Calculated properties

According to r²SCAN, oxygen vacancy near the HfO2/GaN(0001) interface (interface 1, GaN (0001) (Ga face)/amorphous HfO2, d = 0.8 Å into the HfO2, site bonded to 1 Ga + 2 Hf atoms) (remark: one site in one model; a metastable level in HSE06; includes a wider rearrangement of the stack; not converged with the cell's size; the same calculation in HSE06 missed its lab check) has a Fermi level position above the GaN VBM where the stable charge state changes between +1 and 0 of 1.48 eV.

According to r²SCAN, a Ga vacancy near the interface of pseudomorphic Al0.25Ga0.75N on GaN(0001) (1.0 Å into the GaN from interface 1, the Ga face, (0001), of GaN against Al0.25Ga0.75N, at a site bonded to 4 N) (remark: one site in one model; the defect moves or rebonds away from this site; the same calculation in HSE06 missed its lab check) has a Fermi level position above the GaN VBM where the stable charge state changes between +3 and 0 of 0.08 eV.

At the r²SCAN level, an interfacial N dangling bond backed by three Ga, with F added, in Al2O3/GaN(0001) (1.3 Å deep in GaN, interface 2, N-face (000-1) GaN/Al2O3) (remark: one site in one model; a lower structure may be missing; the passivant doesn't stay bonded at the defect; the defect moves or rebonds away from this site; its depth differs with its charge; the same calculation in HSE06 missed its lab check) shows a Fermi level position above the GaN VBM where the stable charge state changes between -1 and -2 of 1.44 eV.

According to HSE06, a three-N-backbonded Ga dangling bond plus SH near the interface between SiO2 and the polar faces of GaN (0.6 Å deep in GaN, interface 1, Ga-face (0001) GaN/SiO2) (remark: one site in one model; a metastable level; a lower structure may be missing; the passivant also bonds to other atoms; a nearby site is lower; a lower state of another sort isn't counted; its depth differs with its charge; this method missed its lab check) has a Fermi level position above the GaN VBM where the stable charge state changes between +2 and +1 of 1.02 eV and a Fermi level position above the GaN VBM where the stable charge state changes between +1 and 0 of 0.21 eV.

According to TASK, nitrogen vacancy near the Si3N4/GaN(1-100) interface (layer: amorphous Si3N4, distance from interface 2: 2.5 Å, bonded atoms: 3 Si) (remark: one site in one model; a metastable level in HSE06; not converged with the cell's size; the same calculation in HSE06 missed its lab check) has a Fermi level position above the GaN VBM where the stable charge state changes between +3 and +2 of 1.23 eV.

At the HSE06 level, a Ga-site vacancy close to the Al2SiO5/GaN(0001) interface (4.1-Å depth in GaN relative to interface 2, (000-1) (N-polar) GaN face adjoining Al2SiO5, bonded to 4 N atoms) (remark: one site in one model; a nearby site is lower; a lower state of another sort isn't counted; this method missed its lab check) shows a Fermi level position above the GaN VBM where the stable charge state changes between -2 and -3 of 2.29 eV, a depth of the (-2/-3) level below the GaN conduction band minimum of 0.92 eV, a -2/-3 CTL referenced to the VBM of amorphous Al2SiO5 of 3.24 eV and a thermodynamic transition level (-2/-3), energy below the conduction band minimum of amorphous Al2SiO5 of 2.48 eV.

At the r²SCAN level, Ga vacancy near the interface of coherently strained Al0.5Ga0.5N on GaN(0001) (4.2-Å depth in GaN relative to interface 2, (000-1) (N-polar) GaN face adjoining Al0.5Ga0.5N, bonded to 4 N atoms) (remark: one site in one model; a metastable level in HSE06; a broken-symmetry spin state; the same calculation in HSE06 missed its lab check) shows a Fermi level position above the GaN VBM where the stable charge state changes between +1 and 0 of 0.05 eV.